wurtzite-phase GaN in which phosphorus occupies 2.08% of the anion positions, stress-free, Ga48PN47 cell; r2SCAN+rVV10; cell volume per cation: 22.91 Å³; c/a ratio: 1.629; internal parameter u averaged over the cell: 0.3766
Zn/Ge co-substituted GaN in the layered hexagonal phase, kept flat, with cation-site fractions of 12.5% and 12.5%, respectively, stress-free, one quasi-random Ga36Zn6Ge6N48 cell; r2SCAN+rVV10; cell volume per cation: 22.22 Å³; c/a ratio: 1.422
wurtzite GaN with Zn on 4.17% of the cation sites and Sn on 4.17% of the cation sites, stress-free, one quasi-random Ga44Zn2Sn2N48 cell, lowest unconstrained path found for polarization reversal in 48 formula units; r2SCAN+rVV10; V‡ per cation site: 23.51 Å³; transition-state c/a ratio: 1.646; calculated VBM–CBM gap (at the transition state): 2.0 eV
zinc-blende-type ZnO alloyed with Na and Al at cation fractions of 25% and 25%, respectively, stress-free, one quasi-random Zn24Na12Al12O48 cell; r2SCAN+rVV10; cell volume per cation: 23.88 Å³